DFT results

Q: What does r2SCAN+rVV10 give for Ba₂Pd₃SnSb₄ (P-4m2, No. 115)?
A: The D(E_F) with spin-orbit interaction is 0.33 per eV per atom.

Task: estimate the r2SCAN+rVV10 result for CoPtTe4 (P2/m).
Answer: D(E_F) with spin-orbit interaction 0.25 per eV per atom

Task: estimate the r2SCAN+rVV10 result for LiSnN (C2/m, No. 12).
Answer: D(E_F) with spin-orbit interaction 0.03 per eV per atom

Q: What does DFT-r2SCAN give for Sr₃Pt₇Cu₂ (R-3m, No. 166)?
A: The D(E_F) with spin-orbit interaction is 0.50 per eV per atom.

Q: What does DFT-r2SCAN give for Cu₁₄AuAl (Amm2, No. 38)?
A: The D(E_F) with spin-orbit interaction is 0.29 per eV per atom.

Task: estimate the DFT-r2SCAN result for Hf₂ZrNi₃PdAs₄ (Pm, No. 6).
Answer: D(E_F) with spin-orbit interaction 0.12 per eV per atom

Q: What does DFT-r2SCAN give for Mg₆Zn₅Sn (Immm, No. 71)?
A: The D(E_F) with spin-orbit interaction is 0.32 per eV per atom.

Q: What does DFT-r2SCAN give for V₂Co₂Au (P4/mbm, No. 127)?
A: The D(E_F) with spin-orbit interaction is 0.81 per eV per atom.